Calculated properties

Task: estimate the GGA-PBEsol result for w-GaN:B with B at 4.17% of cation sites ((0001) film, +1% biaxial strain, one Ga46B2N48 SQS) (remark: not checked against measurements).
Answer: static k value perpendicular to the c-axis at fixed strain 10.55 and static k value along c at fixed strain 11.37

Q: What does r²SCAN give for a Zn atom (neighbours O at 1.94, 1.96 and 2.07 Å; H at 1.62 Å; nearest metal Zn at 2.67 Å; 1.62 Å from the defect) at interstitial H (charge -1; as H on metal; nearest metals Zn at 1.6 Å, Zn at 1.7 Å, Ga at 2.7 Å, In at 2.9 Å and In at 3.3 Å) in amorphous InGaZnO4 (cooled at 3 K/ps) (remark: not checked against measurements; a learned potential made the glass; usually not the lowest form at this charge; without the cell's charged background, about 0.2 eV higher per unit of positive charge; with the core hole its sign may differ)?
A: The initial-state zinc 1s core-electron binding energy minus its mean value in the film without defects is 0.57 eV and the defect-induced initial-state shift in the Zn 1s binding energy of the same atom is 0.02 eV.

Task: estimate the transition-state theory on optB88-vdW//r2SCAN+rVV10 result for the reaction N-H* + MoCl5 → N-MoCl4* + HCl at a full inhibitor layer of CF3C2H4SH (bound by CF3C2H4SH + NH2* → C3H4SF3* + NH3; 3.4 per nm²) on a-Si3N4 with an areal density of 4.3 per nm² for NH2 and 4.3 per nm² for NH (supercell area 1.16 nm², p_gas = 10 Pa) (remark: not checked against measurements; from a constrained structure, not a true saddle; its edge-sharing tetrahedra may be unusually reactive; one patch of a glass that a learned potential made; the slab has a lower form; with estimated vibrations).
Answer: log10 of the first-order rate constant for reaction of the adsorbed species, in s⁻¹, at 400 °C 1.1

Task: estimate the transition-state theory on r2SCAN+rVV10 result for the etch step (*Si)2(*SiCl)Si• + SF4(g) → (*Si)2(*SiCl)SiF + SF3(g) (the dangling bond taking F from SF4) on Cl-terminated Si(100)-(2×1), one Cl per dimer atom (1.18 nm² surface cell) (remark: this method missed its lab check on barriers; semilocal DFT tends to lower or remove radicals' barriers).
Answer: log10 of the rate of passing over the activation barrier in s⁻¹ per available site, gas reactant at 1 Torr, 25 °C 3.6, log10 of the rate of passing over the activation barrier in s⁻¹ per available site, gas reactant at 1 Torr, 250 °C 2.9, log10 of the rate of passing over the activation barrier in s⁻¹ per available site, gas reactant at 1 Torr, 600 °C 2.8, log10 of the first-order rate constant in s⁻¹ for reaction of the adsorbed reactant at 25 °C 8.9, log10 of the first-order rate constant in s⁻¹ for reaction of the adsorbed reactant at 250 °C 10.9 and log10 of the first-order rate constant in s⁻¹ for reaction of the adsorbed reactant at 600 °C 12.0

Q: What does r2SCAN+rVV10//rev-vdW-DF2 give for the decomposition of adsorbed Al(CH3CH(CH2)CH3)(CH3) to adsorbed Al(CH3) and CH3CH(CH2)CH3 on aluminum-terminated Al3Ta(110) (remark: this method puts whole depositions too far uphill)?
A: The reaction energy at infinite separation of the adsorbed species is 0.38 eV.

Task: estimate the DD-PBE0 result for hydrogen interstitial (H_i) in a-In-Ga-Zn-O with In:Ga:Zn = 1:2:1 (site mean) (remark: a learned potential made the glass; not checked against measurements).
Answer: lowest single-hop barrier for proton transfer to another O, charge +1 0.81 eV

Task: estimate the vdW-DF2 result for ZrCp(NMe2)3 adsorbed on Ir(111), with a quarter layer of O in fcc hollows (2×2) (coverage 0.98 per nm², intact) (remark: not checked against measurements).
Answer: adsorption energy (negative if bound) -1.30 eV

Q: What does ωB97M-V/C-PCM//B3LYP-D4 give for the aqueous oxidation of the Si-Si bond of SiH3-SiH3 (a cluster model of silicon) by H2O2 (3 extra explicit H2O, [etchant] = 1 M, multistep oxidation pathway) (remark: this method missed its lab check)?
A: The complexation free energy at 25 °C (reactant complex minus separated reactants) is 31.1 kJ mol⁻¹, the free energy of TS1 with respect to the isolated reactants at 25 °C (Si–O formation with 2 H transfers) is 112.1 kJ mol⁻¹, the Gibbs free energy change for forming the intermediate adduct from the separated reactants at 25 °C is 112.6 kJ mol⁻¹, the Gibbs free energy of TS2 (Si–O formation, Si–Si and O–O cleavage, H transfer) relative to the separated reactants at 25 °C is 144.6 kJ mol⁻¹ and the Gibbs free energy of the product complex relative to the separated reactants at 25 °C is -474.7 kJ mol⁻¹.